crystal; space group; theory; result; experimental value
BaW6Br3Cl11; P31c; r2SCAN meta-GGA; "density 5.02 g/cm³; ΔE vs. competing phases 20 meV atom⁻¹; energy of cohesion 4.37 eV atom⁻¹"; -
rhombohedral GeTe; -; r2SCAN+D4; "density 5.94 g/cm³; ΔE vs. competing phases 20 meV atom⁻¹"; density = 6.2 g/cm³ (approximate)
LuGa3; #194; r2SCAN meta-GGA; "density 8.73 g/cm³; ΔE vs. competing phases 12 meV atom⁻¹; energy of cohesion 3.69 eV atom⁻¹; density of states at the Fermi energy 0.23 per eV per atom"; -
Cu2GeTe2Se; #44; r2SCAN+rVV10; "density 6.00 g/cm³; ΔE vs. competing phases 30 meV atom⁻¹; energy of cohesion 3.48 eV atom⁻¹; density of states at the Fermi energy 0.20 per eV per atom"; -